Task: estimate the WC result for Al6AsP5 [R3].
Answer: atomic volume 20.9 Å³/atom

Q: What does DFT-PBEsol give for the (110) facet of Ni2Pd3 [C2/c] (8.2 Å film)?
A: The total magnetic moment per atom is 0.53 μB per atom.

Q: What does r2SCAN+rVV10 give for strontium incorporated on the lanthanum sublattice (SrLa) in monoclinic lanthanum orthotantalate (1 in 4)?
A: The net spin magnetic moment per cell is 1 Bohr magnetons and the highest spin magnetic moment among all atomic sites is 0.504 Bohr magnetons.

Task: estimate the BLYP result for the (100) facet of NiRuCaSi2 [I-4m2] (4.0 Å film) (remark: doubtful).
Answer: mean density of states in a window of roughly ±0.2 eV centred on EF 0.710 states/eV per atom

Task: estimate the HISS result for the (110) facet of SnCu2Tl2Se4 [Fmm2] (4.0 Å film).
Answer: electron affinity (EA) 4.07 eV

Task: estimate the hybrid DFT (HSE06) result for platinum incorporated on the silicon sublattice (PtSi) in β-moly disilicide (1 in 18) (remark: doubtful: it includes the strain energy of another functional's geometry).
Answer: energy of substitution 1.07 eV

Task: estimate the HISS result for the (010) surface of In2MnTeO8 [Cmmm] (10.4 Å film).
Answer: electron affinity (EA) 6.66 eV

Q: What does hybrid DFT (HSE06) give for the (100) facet of famatinite-type Ga3InN4 (4.6 Å film)?
A: The ionization potential (IP) is 5.22 eV.

Q: What does r2SCAN+D4 give for lanthanum pyrosilicate (La2Si2O7) [C2/m] (remark: doubtful)?
A: The hole conductivity effective mass (directional harmonic mean) is 2.308 m_0.

Q: What does DFT-PBEsol give for neutral antisite carbon on the aluminum sublattice (CAl) in AlInCr4C2 [P-6m2] (32-atom cell, from the pure elements)?
A: The formation enthalpy is 3.76 eV.

Q: What does hybrid DFT (HSE06) give for the (010) facet of HgCaSrP2 [Cmc2_1] (8.3 Å film)?
A: The electron affinity (EA) is 1.84 eV.

Task: estimate the DFT-PBEsol result for ruthenium incorporated on the titanium sublattice (RuTi) in γ-titanium monoaluminide (25% Ru).
Answer: mean density of states in a window of roughly ±0.4 eV centred on EF 0.812 states/eV per atom